First-principles data

We ran LDA on a (11-20)-oriented Hg2S3TeZn2 surface (No. 156) (10.1 Å thick layer) (remark: doubtful: it includes the strain energy of another functional's geometry) and found that its surface energy σ is 0.20 J/m2.